Computed values

compound  case  functional  remark  result
amorphous mixed oxide of indium, gallium and zinc in the atomic proportions 1:1:4  Zn atom (bonded to 3 O and 1 H; to 4 O without the defect; 1.83 Å from the defect) at an O vacancy holding one H (charge +1; as H on metal; the missing O was bonded to 1 In and 3 Zn; nearest metals Zn at 1.9 Å, Zn at 1.9 Å, Zn at 1.9 Å, In at 2.4 Å and Zn at 3.4 Å)  LAK on r²SCAN geometries  such values missed their lab check; a learned potential made the glass  electric quadrupole interaction constant C_Q(⁶⁷Zn) 26.2 MHz
amorphous In-Ga-Zn oxide (In:Ga:Zn = 4:2:3)  Ga atom (with a share of the trapped electrons; neighbours O at 1.88, 1.93 and 1.94 Å; nearest metal Zn at 2.46 Å; 3.49 Å from the defect) at interstitial H (charge -1; as a hydroxyl; nearest metals In at 2.3 Å, In at 2.5 Å, Zn at 2.5 Å, In at 2.6 Å and In at 2.8 Å)  r²SCAN  not checked against measurements; a learned potential made the glass; metals trap two of the electrons, and in HSE06 such forms are almost never as stable as charge +1; without the cell's charged background, about 0.2 eV higher per unit of positive charge; with the core hole its sign may differ  Ga 1s BE shift (initial state only) vs. mean Ga BE of the defect-free film 0.05 eV; Ga 1s binding energy shift without final-state effects, relative to the same atom in the absence of the defect -0.16 eV
pristine TiN(100)  inhibitor layer of 1-hexyne (bound by BuCCH → C6H9* + ½ H2), 1.78 nm² supercell, coverage of 0.6 molecules/nm²  r²SCAN+rVV10  its electronic state is in doubt  A_vdW/A_surface, with A_vdW the area covered by the molecules' van der Waals spheres 0.17; maximum pinhole diameter 12.1 Å; average adsorbate height above the surface (to the top atom of each molecule) 5.5 Å
MoBr4 on Mo(110) with 23.2 preadsorbed B atoms per nm²  A = 1.12 nm²  rev-vdW-DF2  -  q_Bader(ads) 0.14 e; adsorption-induced work function shift Δφ -0.52 eV; wavenumber of the stiffest harmonic adsorbate mode 315 1/cm